First-principles data

crystal; symmetry; functional; remark; highest magnetic moment on any atom [μB]; saturation magnetization [T]; FM stabilisation energy against the most favourable competing order [meV per magnetic atom]
triclinic CuCrF8; No. 2; r²SCAN+U; the magnetic order is undecided; 1.15; 0.00; -66
monoclinic K2CrCl4F2; No. 12; r²SCAN+U; the magnetic order is undecided; 1.69; 0.00; -1